Simulation summary

Ag16Ca6N (Im-3m), structure optimized with r2SCAN; r2SCAN; Sharvin conductance per unit area through the (001) plane 0.297 ×10¹⁵ S/m²; Sharvin conductance per unit area through the (110) plane 0.286 ×10¹⁵ S/m²; Sharvin conductance per unit area through the (111) plane 0.291 ×10¹⁵ S/m²
polar orthorhombic (Pca21) Hf0.5Zr0.5O2 with N on 6.25% of the anion sites and compensating vacancies on 3.12% of the O sites, no applied stress, random alloy modelled by one Hf16Zr16O58N4 SQS, single-domain, axis convention: 1 the longest axis, 3 parallel to P on the fluorite-referenced branch; r2SCAN+rVV10 (remark: not checked against measurements); 31 component of the piezoelectric strain tensor d 1.7 pm/V; 32 component of the piezoelectric strain tensor d -3.3 pm/V; 15 component of the piezoelectric strain tensor d -0.3 pm/V; 24 component of the piezoelectric strain tensor d 13.3 pm/V